1. Mn3Pt in Pm-3n: MS0 (remark: not the ground state) magnetic moment 1.39 μB/atom
2. Nb2WVS8 in Pmm2: HSE06+D3(BJ) (remark: doubtful) magnetic moment 0.21 μB/atom
3. Fe3Co4Ge in P4/mmm: LDA (VWN) magnetic moment 1.73 μB/atom
4. CoPt2Ni6 in C2/m: MS-B86bl magnetic moment 0.79 μB/atom
5. gadolinium oxyfluoride in Cmme: DFT-PBEsol magnetic moment 0.00 μB/atom
6. alpha-nickel molybdate, +0.8% (001) biaxial strain: DFT-PBEsol magnetic moment 0.33 μB/atom
7. Mn2FeIr2CoGa2 in P-4m2: DFT (LDA) magnetic moment 0.89 μB/atom
8. TiZr2CrN4 in R3m: DFT-HSE06 magnetic moment 0.25 μB/atom
9. TiNbMn2 in P4/mmm, in the HfNbMn2 lattice: DFT-PBEsol magnetic moment 0.13 μB/atom
10. Rb2FeF5 in P4/mmm: DD-r²SCANH magnetic moment 0.00 μB/atom
11. CoIrNi2Si4 in Pmm2: OFR2 magnetic moment 0.04 μB/atom
12. FeNi5Al in P4/mmm: DFT-PBEsol (remark: not the ground state) magnetic moment 0.00 μB/atom